| compound | symmetry | functional | remark | excess enthalpy over a mechanical mixture of Pmm2 YSc3In2N6 and Pmm2 YSc3Al2N6 [meV/atom] |
|---|---|---|---|---|
| orthorhombic InAlSc3YN6 | Pmm2 | PET-OMat-S (machine-learned potential) | doubtful: the cell and its end members may not have kept one structure | 36.87 |